Computed values

Task: estimate the result of a mean-field microkinetic model on rev-vdW-DF2 (worse than guessing on published processes) for thermal ALD of Ni2Al3 on Al-terminated Ni2Al3(10-11) from Ni(dmap)2, then AlI3, then H2 (doses: 10 Pa for 2 s then 100 Pa for 10 s then 100 Pa for 10 s, with 5 s purges, dmap: 1-dimethylamino-2-propoxide) (remark: this model missed its lab check; growth from the precursor alone may be false; the precursor already loosens a ligand as it lands; the model has no sink for the precursor's carbon, so any that stays limits growth; saturation is unsure, as dense layers rebuild the surface; no growth of Ni2Al3, with solid C favoured; that may be false, as this functional puts deposition too far uphill; not yet steady).
Answer: net Al growth per cycle (200 °C) 0.00 atoms/nm² and net Ni growth per cycle (200 °C) 0.054 atoms/nm²

Q: What does a mean-field microkinetic model on RPBE//rev-vdW-DF2 (worse than guessing on published processes) give for thermal ALD of ZrAl3 on Al-terminated D023-ZrAl3(110) from Zr(N(CH3)2)4, then AlH3(N(CH3)3) (doses: 10 Pa for 2 s then 100 Pa for 10 s, with 5 s purges) (remark: this model missed its lab check; growth from the precursor alone may be false; the model has no sink for the precursor's carbon, so any that stays limits growth; some by-products' volatility is assumed; saturation is unsure, as dense layers rebuild the surface; the cycles deposit an excess of the co-reactant's metal; the co-reactant alone keeps depositing its own metal)?
A: The net Al growth per cycle (100 °C) is 300 atoms/nm², the net Zr growth per cycle (100 °C) is 0.00 atoms/nm², the net Al growth per cycle (200 °C) is 50000 atoms/nm², the net Zr growth per cycle (200 °C) is 0.00 atoms/nm², the net Al growth per cycle (300 °C) is 1.2e+06 atoms/nm² and the net Zr growth per cycle (300 °C) is 0.00 atoms/nm².

Task: estimate the result of a mean-field microkinetic model on optB88-vdW//rev-vdW-DF2 (worse than guessing on published processes) for thermal ALD of CuAl2 on Al-terminated θ-CuAl2(001) from Cu(hfac)(cod), then AlI3, then H2 (doses: 10 Pa for 2 s then 100 Pa for 10 s then 100 Pa for 10 s, with 5 s purges, cod: 1,5-cyclooctadiene, hfac: hexafluoroacetylacetonate) (remark: this model missed its lab check; the precursor already loosens a ligand as it lands; the model has no sink for the precursor's carbon, so any that stays limits growth; saturation is unsure, as dense layers rebuild the surface; no growth of CuAl2; that may be false, as this functional puts deposition too far uphill).
Answer: net Al growth per cycle (400 °C) -0.0091 atoms/nm² and net Cu growth per cycle (400 °C) 0.00 atoms/nm²